Calculated properties

Calculations on a nickel dopant on a cobalt site (Ni(Co)) in Co1 Cu1 Pd1 Pt1 in P4mm (1-in-8 replacement) with r2SCAN meta-GGA yield a substitutional energy of -0.03 eV.

Calculations on a cesium dopant on a barium site (Cs(Ba)) (12-fold site) in Ba2 O7 Ta2 in Cmcm (1-in-8 replacement) with DFT-LDA (remark: doubtful: it includes the strain energy of another functional's geometry) yield a substitutional energy of 5.56 eV.

With AM05, we obtain for a ruthenium dopant on an iridium site (Ru(Ir)) in Ir1 Mg1 Nb1 Ni1 in F-43m (1-in-8 replacement) (remark: doubtful: it includes the strain energy of another functional's geometry) a substitutional energy of 0.71 eV.

Calculations on Hf substituting for In (site 1 of 5) in In5AlAs2Sb4 in Pm (1 in 10) with DFT (PBEsol) (remark: doubtful) yield a substitutional energy of 0.97 eV.

With MACE-MPA-0 (machine-learned potential), we obtain for Au substituting for Ir in IrCo5Ni in I4mm (1 in 5) a substitutional energy of 0.55 eV.

With HSE06 hybrid DFT, we obtain for a germanium dopant on a silicon site (Ge(Si)) in Pd1 Si1 Zr1 in Pnma (1-in-8 replacement) a substitutional energy of 0.25 eV.

Calculations on an aluminum dopant on a nickel site (Al(Ni)) in Hf1 Ni2 Si2 in I4/mmm (1-in-10 replacement) with r2SCAN meta-GGA yield a substitutional energy of 1.01 eV.

With DFT-LDA, we obtain for a tellurium dopant on a sulfur site (Te(S)) in Hf2 S1 in P6_3/mmc (1-in-8 replacement) (remark: doubtful: it includes the strain energy of another functional's geometry) a substitutional energy of 3.31 eV.

Calculations on Li substituting for Sn in SnB2O3F2 in P31m (1 in 8) with r2SCAN+rVV10 yield a substitutional energy of 0.04 eV.

Calculations on a cobalt dopant on a zinc site (Co(Zn)) in Mg1 Sn1 Zn1 in Cmc2_1 (1-in-8 replacement) with HSE06 hybrid DFT yield a substitutional energy of 0.67 eV.

With PET-OMat-S (machine-learned potential), we obtain for Cd substituting for Pd in BaCa3Pd in Pm-3m (1 in 8) a substitutional energy of 1.42 eV.

With optB86b-vdW, we obtain for a gold dopant on a tantalum site (Au(Ta)) in ferroelectric LiTaO3 in R3c (1-in-14 replacement) (remark: doubtful: it includes the strain energy of another functional's geometry) a substitutional energy of 11.67 eV.

With HSE06 hybrid DFT, we obtain for a lutetium dopant on a titanium site (Lu(Ti)) in tetragonal PbTiO3 in P4mm (1-in-8 replacement) (remark: doubtful: it includes the strain energy of another functional's geometry) a substitutional energy of 2.07 eV.

With DFT-LDA, we obtain for a tellurium dopant on an arsenic site (Te(As)) in As2 Bi4 S3 in P-3m1 (1-in-8 replacement) (remark: doubtful: it includes the strain energy of another functional's geometry) a substitutional energy of 0.08 eV.

With DFT (PBEsol), we obtain for a zinc dopant on a lithium site (Zn(Li)) (site 2 of 2) in Br6 Cs1 Li2 Y1 in P1 (1-in-6 replacement) a substitutional energy of 3.29 eV.

Calculations on a silver dopant on a ruthenium site (Ag(Ru)) in Ru1 Sn4 Zn1 in I4/mcm (1-in-4 replacement) with DFT (PBEsol) yield a substitutional energy of 1.98 eV.

Calculations on Ga substituting for In in InSn in P-6m2 (1 in 18) with DFT-LDA (remark: doubtful: it includes the strain energy of another functional's geometry) yield a substitutional energy of 0.20 eV.

With r2SCAN+rVV10, we obtain for a silicon dopant on an aluminum site (Si(Al)) (next to 6 Al, 3 Co, 2 Rh and 3 Ru) in Al3 Co1 Rh1 Ru1 in P3m1 (1-in-18 replacement) (remark: doubtful: it includes the strain energy of another functional's geometry) a substitutional energy of 0.01 eV.

Calculations on a lanthanum dopant on a strontium site (La(Sr)) (9-fold site) in BaSi2-type SrGe2 (1-in-8 replacement) with HSE06 hybrid DFT (remark: doubtful: it includes the strain energy of another functional's geometry) yield a substitutional energy of -0.23 eV.

With r2SCAN+SOC, we obtain for W substituting for Ta (next to 6 Al and 6 Ta) in Ta2Al in I41/amd (1 in 16) (remark: doubtful: it includes the strain energy of another functional's geometry) a substitutional energy of 0.68 eV.

With r2SCAN+SOC, we obtain for an aluminum dopant on a germanium site (Al(Ge)) in Ge1 O6 Sn2 Zn1 in R3 (1-in-4 replacement) a substitutional energy of -4.92 eV.

With rev-vdW-DF2, we obtain for an iron dopant on a rhodium site (Fe(Rh)) in Cu2 Rh1 in P-3m1 (1-in-9 replacement) (remark: doubtful: it includes the strain energy of another functional's geometry) a substitutional energy of -0.07 eV.

With HSE06 hybrid DFT, we obtain for a bromine dopant on a tellurium site (Br(Te)) (site 2 of 2) in Pd1 Te2 in Pnma (1-in-16 replacement) (remark: doubtful: it includes the strain energy of another functional's geometry) a substitutional energy of 0.45 eV.

Calculations on a lead dopant on a tin site (Pb(Sn)) (next to 3 Ge and 1 Si) in Ge4 Si1 Sn1 in Pm (1-in-4 replacement) with DFT (PBEsol) yield a substitutional energy of 0.68 eV.